Calculated properties

h-BN [P63/mmc], vacancy of B, at the measured lattice, charge 0, spin 1/2, about C2v symmetry, nucleus: B with 3 N at 1.41 to 1.46 Å, 2.96 Å from the atom with the most spin, mean of 2 alike; r2SCAN on HSE06 geometries (remark: may be spin-contaminated); quadrupole coupling eQVzz/h of ¹¹B 3.50 MHz; net spin on the atom (in its Voronoi cell) -0.001 electrons